| Formula | Space group | Theory | Computed band gap [eV] |
|---|---|---|---|
| Sr4CdS5 | I4/mmm | r²SCANh | 2.60 |